r2SCAN predicts that AlGaIn5N7 in R3m has a mean electron effective mass of 0.13 m_e.
HSE06 gives zinc sulfide in P3m1 (under biaxial strain of -0.8% in the (11-20) plane) a mean electron effective mass of 0.20 m_e. Measurements on unstrained ZnS (phase not stated) find an electron mass of 0.28 m_e (at Γ).
PBEsol gives CaCuAuGeS4 in C2 a mean electron effective mass of 0.30 m_e.
WC gives Pb2Hf2ZrO8 in C2/m (at 10 GPa) (remark: doubtful) a mean electron effective mass of 1.09 m_e.
LAK predicts that tritin tetroxide in P2_1/c has a mean electron effective mass of 0.53 m_e.
LDA predicts that ZnMg3CsPAs2 in Pmm2 (under biaxial strain of -1.5% in the (010) plane) has a mean electron effective mass of 0.25 m_e.
HLE17 gives Al5InP2As4 in P3m1 (under biaxial strain of -1.5% in the (0001) plane) (remark: doubtful) a mean electron effective mass of 0.16 m_e.
rev-vdW-DF2 predicts that C2BrNO in P-1 (on the lattice of C2ClNO) has a mean electron effective mass of 2.05 m_e.
TASK gives Ag3Rb2CsAs2 in R-3m (under biaxial strain of -3% in the (0001) plane) a mean electron effective mass of 0.33 m_e.
PBEsol gives NiAs-type barium oxide in P6_3/mmc a mean electron effective mass of 0.52 m_e. In experiments on BaO (phase not stated), the electron mass is 0.59 m_e (600 K, Hall mobility).
PBEsol predicts that AuRbCs4O2Se in P4/mmm (remark: doubtful) has a mean electron effective mass of 0.54 m_e.
LDA gives C10H8As3O6V in C2 a mean electron effective mass of 1.04 m_e.
MS2 predicts that ordered Ga0.5Al0.5As0.75Sb0.25 in R3m has a mean electron effective mass of 0.07 m_e.
r²SCAN+D3(BJ)-ATM gives C12H16CdN2O8 in C2/m (at 4.5 GPa) a mean electron effective mass of 1.60 m_e.
r2SCAN gives lithium aluminum selenide in I-42d a mean electron effective mass of 0.40 m_e.
r2SCAN gives SnSrCu2Se4 in I-42m a mean electron effective mass of 0.18 m_e.
PBEsol gives lithium barium orthosilicate in I-42m (under biaxial strain of -2% in the (100) plane) a mean electron effective mass of 0.54 m_e.
BEEF-vdW predicts that ordered LiSrAs0.75P0.25 in Pm has a mean electron effective mass of 0.48 m_e.
TPSS gives WTeO6 in Cmmm a mean electron effective mass of 0.39 m_e.
GFN1-xTB (tight binding) gives B6NAs5 in Pmm2 a mean electron effective mass of 0.38 m_e.
PBEsol gives Be2Cd5STe6 in Cm a mean electron effective mass of 0.11 m_e.
r²SCAN+D3(BJ) gives C5FeO5 in C2/c (pressurized to 3 GPa) (remark: doubtful: two programs disagree under rVV10) a mean electron effective mass of 3.47 m_e.
PBEsol gives Ag5K7Sb4O16 in P2 a mean electron effective mass of 0.51 m_e.
r²SCAN+rVV10 predicts that Pt4P2O9 in Pnma has a mean electron effective mass of 0.81 m_e.